HSE06+D3 run on magnesium metastannate (MgSnO3) in No. 11 finished: calculated lowest direct bandgap = 3.415 eV
GW (G0W0 from PBE) run on cubic antiperovskite Ca3NSb, at 4.5 gigapascals finished: calculated lowest direct bandgap = 0.834 eV
PBEsol run on SnZnNa2SeTe3 in No. 8 (remark: doubtful: the gap is so narrow that the bands may be crossed or inverted) finished: calculated lowest direct bandgap = 0.228 eV
vdW-DF2 run on MgNa2SiS4 in No. 121 finished: calculated lowest direct bandgap = 3.181 eV
PBEsol run on lanthanum oxyselenide (La2O2Se) in No. 164 finished: calculated lowest direct bandgap = 2.487 eV
HSE06 run on Sc2O2Se in No. 164, under uniaxial strain of -3% in the [0001] direction, other dimensions fixed finished: calculated lowest direct bandgap = 3.105 eV, E_strain = 10.82 meV atom⁻¹, uniaxial stress (tension positive) = -7.993 GPa
HSE06 run on Ga2Zn2CaN4 in No. 8 finished: calculated lowest direct bandgap = 2.176 eV
GLLB-SC run on wolframite-type gallium tantalate, biaxial ε∥ = -2.4%, (001) plane finished: calculated lowest direct bandgap = 6.213 eV
HSE06 run on LaInF6 in Fm-3m, +1% biaxial strain in the (001) plane finished: calculated lowest direct bandgap = 8.197 eV, E_strain = 2.608 meV atom⁻¹, ⟨σ∥⟩ (tension positive) = 1.905 GPa
HSE06 run on strontium metatantalate (SrTa2O6) in No. 12, shear strain of +2.4% between the [100] and [010] directions finished: calculated lowest direct bandgap = 5.823 eV, E_strain = 1.300 meV atom⁻¹, τ = 1.179 GPa [observed: unstrained SrTa2O6 (orthorhombic, Pnma): band gap = 4.4 eV]
HSE06 run on Zn3Mg2Se4Te in No. 44 finished: calculated lowest direct bandgap = 2.321 eV
PBEsol+D3(BJ) run on Ga4CN2O in No. 121, using the Al4CN2O cell parameters finished: calculated lowest direct bandgap = 2.236 eV
DD-RSH-CAM run on AlCd2AgTe4 in No. 121, biaxial ε∥ = +3%, (001) plane finished: calculated lowest direct bandgap = 1.840 eV
PBEsol run on Ba5SSe4 in No. 71 finished: calculated lowest direct bandgap = 1.932 eV
HSE06 run on Zn3HgSe2Te2 in No. 156, under uniaxial strain of +3% in the [11-20] direction, other dimensions fixed finished: calculated lowest direct bandgap = 0.482 eV
HSE06 run on NaBeAs in P63/mmc finished: calculated lowest direct bandgap = 2.122 eV